When the zirconium aluminum nitride Zr<sub>4</sub>AlN<sub>2</sub> (space group Cmcm, orthorhombic) is calculated with r²SCAN, the calculated density is 6.29 g/cm3, the energy above the convex hull of competing phases is 53 meV atom⁻¹, the cohesive energy (E<sub>coh</sub>) is 6.42 eV/atom and the electronic DOS g(E<sub>F</sub>) is 0.37 per eV per atom.
We ran DFT-LDA on Th<sub>2</sub>AsI<sub>2</sub> (space group R-3m, rhombohedral) and found that its E<sub>form</sub> is -1.3 eV/atom.
We ran Boltzmann equation in the hybrid HSE06 on the calcium magnesium tin oxide CaMgSn<sub>3</sub>O<sub>8</sub> (space group P6<sub>3</sub>mc, hexagonal) (temperature: 300) and found that its orientation-averaged phonon thermal conductivity at 300 K calculated with the HSE06 hybrid functional is 10.3 W m-1 K-1, its lattice thermal conductivity along the least conductive direction at 300 K (BTE, HSE06) is 6.29 W m-1 K-1, its HSE06 Boltzmann-transport lattice thermal conductivity anisotropy (highest/lowest direction) at 300 K is 1.97, its mean frequency-normalised phonon linewidth at 300 K from HSE06 Boltzmann transport is 1.33 % and its relative weight of the Wigner coherence term in κ<sub>lat</sub> at 300 K (BTE with the HSE06 hybrid functional) is 3.69 %.
We ran Meep, on r²SCAN on Sc<sub>2</sub>NbC<sub>2</sub>N (space group P-3m1, trigonal) and found that its wire-grid polarizer extinction ratio at 248 nm is 41.9 dB and its transmission of the wire grid at 248 nm is 41 %.
When the titanium vanadium carbide Ti<sub>4</sub>VC<sub>5</sub> (space group R-3m, rhombohedral) is calculated with r²SCAN, the shear modulus of elasticity is 205 GPa and the elastic modulus (E) is 493 GPa.
When Cu2MgTiO4 (space group P2/m) is calculated with r²SCAN, the E<sub>form</sub> is -2.2 eV/atom.
As measured, GeTe (Fm-3m) has a density of 6.14 g/cm³ (halite). As measured, GeTe (R3m) has a cohesive energy of 589 kJ/mol, or 3.05 eV per atom (heats of formation). We ran r²SCAN on cubic germanium(II) telluride and found that its calculated density is 6.23 g/cm3, its energy above the convex hull of competing phases is 70 meV atom⁻¹ and its cohesive energy (E<sub>coh</sub>) is 3.07 eV/atom.
We ran r²SCANh on Si<sub>4</sub>C<sub>3</sub> (space group I2<sub>1</sub>3, cubic) and found that its calculated band gap is 2.9 eV.